Simulation summary

When the reaction O-H* + WCl5 → O-WCl4* + HCl at a full inhibitor layer of bis(dimethylamino)dimethylsilane (bound by SiMe2(NMe2)2 + H* → SiC4H12N* + C2H7N; 1.8 per nm²) on a-Al2O3 with an OH site density of 7.2 sites/nm² (1.11 nm² cell, gas at 10 Pa) is calculated with transition-state theory on rev-vdW-DF2//r2SCAN+rVV10 (remark: not checked against measurements; from a constrained structure, not a true saddle; one patch of a glass that a learned potential made; the slab has a lower form; the top may be a constrained point on the way into the layer; with estimated vibrations), the log10 of the rate constant from the adsorbed state in s⁻¹ at 400 °C is 9.0.
When the reaction RuO4 → RuO3* + O* at a full inhibitor layer of benzotriazole (bound by benzotriazole → C6H4N3* + ½ H2; 4.7 per nm²) on bare Cu(111) (1.48 nm² cell, gas at 10 Pa) is calculated with transition-state theory on rev-vdW-DF2//r2SCAN+rVV10 (remark: not checked against measurements; from a constrained structure, not a true saddle; the adsorbed precursor is ionized, so this holds only at about one per cell; the inhibitors move aside, over an unknown barrier; the rate leaves out the wait in a deeper state, so may be far too fast; the top may be a constrained point on the way into the layer; with estimated vibrations), the log10 of the rate constant from the adsorbed state in s⁻¹ at 250 °C is -4.3.
When the reaction O-[C3H9Si]* + MoO2Cl2 → O-MoOCl2(O[C3H9Si])* at a full inhibitor layer of (dimethylamino)trimethylsilane (bound by SiMe3(NMe2) + H* → SiC3H9* + C2H7N; 2.5 per nm²), less one molecule per cell, on a-HfO2 with an OH site density of 6.7 sites/nm² (1.19 nm² cell, gas at 10 Pa) is calculated with transition-state theory on HSE06-D3(BJ)//r2SCAN+rVV10 (remark: not checked against measurements; one patch of a glass that a learned potential made; with estimated vibrations), the log10 of the rate constant from the adsorbed state in s⁻¹ at 400 °C is -4.0.
When the reaction [C11H19O2]* + Mo(CO)6 → [C11H19O2]Mo(CO)5* + CO at a full inhibitor layer of 2,2,6,6-tetramethyl-3,5-heptanedione (enol) (bound by Hthd + OH* → C11H19O2* + H2O; 1.4 per nm²) on amorphous SiO2 with 4.1 OH per nm² (1.45 nm² cell, gas at 10 Pa) is calculated with transition-state theory on HSE06-D3(BJ)//r2SCAN+rVV10 (remark: not checked against measurements; an unconfirmed saddle; one patch of a glass that a learned potential made; the reference layer relaxed to a lower form; the slab has a lower form; with estimated vibrations), the log10 of the rate constant from the adsorbed state in s⁻¹ at 250 °C is -8.1.
When the reaction O-[C3H9Si]* + HfCl4 → O-HfCl3* + [C3H9Si]Cl at a full inhibitor layer of (dimethylamino)trimethylsilane (bound by SiMe3(NMe2) + H* → SiC3H9* + C2H7N; 2.7 per nm²) on native oxide of tungsten, modeled as amorphous WO3 with 4.1 OH per nm² (1.46 nm² cell, gas at 10 Pa) is calculated with transition-state theory on HSE06-D3(BJ)//r2SCAN+rVV10 (remark: not checked against measurements; from a constrained structure, not a true saddle; one patch of a glass that a learned potential made; with estimated vibrations), the log10 of the rate constant from the adsorbed state in s⁻¹ at 250 °C is -8.9.
When the reaction N-H* + Ru(dmpd)2 → N-Ru(dmpd)* + Hdmpd (Ru(dmpd)2 = bis(2,4-dimethylpentadienyl)ruthenium) at a full inhibitor layer of acetylacetone (enol) (bound by Hacac + NH2* → C5H7O2* + NH3; 3.4 per nm²) on amorphous Si3N4 surface with 4.3 NH2 nm⁻² and 4.3 NH nm⁻² (1.16 nm² cell, gas at 10 Pa) is calculated with transition-state theory on HSE06-D3(BJ)//r2SCAN+rVV10 (remark: not checked against measurements; from a constrained structure, not a true saddle; its edge-sharing tetrahedra may be unusually reactive; one patch of a glass that a learned potential made; the slab has a lower form; with estimated vibrations), the log10 of the rate constant from the adsorbed state in s⁻¹ at 250 °C is -83.6.
When the reaction [C4H9S]* + Ru(chd)(CO)3 → [C4H9S]Ru(chd)(CO)2* + CO (Ru(chd)(CO)3 = tricarbonyl(1,3-cyclohexadiene)ruthenium) at a full inhibitor layer of butanethiol (bound by BuSH → C4H9S* + ½ H2; 5.7 per nm²), less one molecule per cell, on bare ruthenium(0001) (1.57 nm² cell, gas at 10 Pa) is calculated with transition-state theory on rev-vdW-DF2//r2SCAN+rVV10 (remark: not checked against measurements; from a constrained structure, not a true saddle; the top may be a constrained point on the way into the layer; with estimated vibrations), the log10 of the rate constant from the adsorbed state in s⁻¹ at 250 °C is -24.7.
We ran transition-state theory on rev-vdW-DF2//r2SCAN+rVV10 on the reaction Mo(NtBu)2(NMe2)2 → Mo(NtBu)(NMe2)2* + NtBu* (Mo(NtBu)2(NMe2)2 = bis(tert-butylimido)bis(dimethylamido)molybdenum) at a full inhibitor layer of pyridine (bound by pyridine → C5H4N* + ½ H2; 4.6 per nm²), less one molecule per cell, on bare molybdenum(110) (1.54 nm² cell, gas at 10 Pa) (remark: not checked against measurements; from a constrained structure, not a true saddle; its electronic state is in doubt; the inhibitors move aside, over an unknown barrier; with estimated vibrations) and found that its log10 of the rate constant from the adsorbed state in s⁻¹ at 250 °C is -38.2.
When the reaction [C6H6N]* + Ru(tmm)(CO)3 → [C6H6N]Ru(tmm)(CO)2* + CO (Ru(tmm)(CO)3 = tricarbonyl(trimethylenemethane)ruthenium) at a full inhibitor layer of aniline (bound by aniline + OH* → C6H6N* + H2O; 2.3 per nm²), less one molecule per cell, on hydroxylated m-ZrO2(-111) with 4.5 bridging OH/nm² (1.33 nm² cell, gas at 10 Pa) is calculated with transition-state theory on HSE06-D3(BJ)//r2SCAN+rVV10 (remark: not checked against measurements; an unconfirmed saddle; with estimated vibrations), the log10 of the rate constant from the adsorbed state in s⁻¹ at 250 °C is -7.3.
When the reaction Hf(NMe2)4 → Hf(NMe2)3* + NMe2* (Hf(NMe2)4 = tetrakis(dimethylamido)hafnium) at a full inhibitor layer of trimethoxy(propyl)silane (bound by Si(nPr)(OMe)3 → SiC6H15O3* + ½ H2; 1.8 per nm²) on bare Pt(111) (1.67 nm² cell, gas at 10 Pa) is calculated with transition-state theory on rev-vdW-DF2//r2SCAN+rVV10 (remark: not checked against measurements; an unconfirmed saddle; with estimated vibrations), the log10 of the rate constant from the adsorbed state in s⁻¹ at 250 °C is 0.8.
When the reaction WCl5 → WCl4* + Cl* (with one of the surface's O pulled off it and onto the W, so that the unit has no bond to the surface) on Cu2O(100) slab with 5.6 bridge-bonded OH per nm² (native Cu oxide model) (1.43 nm² cell, gas at 10 Pa) is calculated with transition-state theory on optB88-vdW//r2SCAN+rVV10 (remark: r2SCAN+rVV10 missed its lab check on sticking probabilities; a lower path may exist; a lower, reacted state exists; an electron probably moves on adsorption; includes a rearrangement of the surface), the log10 of the rate constant from the adsorbed state in s⁻¹ at 250 °C is 10.4.
We ran transition-state theory on rev-vdW-DF2//r2SCAN+rVV10 on the reaction Hf(NMe2)4 → C8H23HfN4* + H* (by C-H scission; Hf(NMe2)4 = tetrakis(dimethylamido)hafnium) at a full inhibitor layer of pyrrole (bound by pyrrole → C4H4N* + ½ H2; 4.7 per nm²) on bare tungsten(110) (1.48 nm² cell, gas at 10 Pa) (remark: not checked against measurements; an unconfirmed saddle; with estimated vibrations) and found that its log10 of the rate constant from the adsorbed state in s⁻¹ at 250 °C is -9.1.
We ran transition-state theory on rev-vdW-DF2//r2SCAN+rVV10 on the reaction HfCl4 → HfCl3* + Cl* at a full inhibitor layer of aniline (bound by aniline → C6H6N* + H*; 4.5 per nm²) on clean TiSi2(001) with the C54 structure (1.57 nm² cell, gas at 10 Pa) (remark: not checked against measurements; from a constrained structure, not a true saddle; the inhibitors move aside, over an unknown barrier; the slab has a lower form; the top may be a constrained point on the way into the layer; with estimated vibrations) and found that its log10 of the rate constant from the adsorbed state in s⁻¹ at 250 °C is -12.1.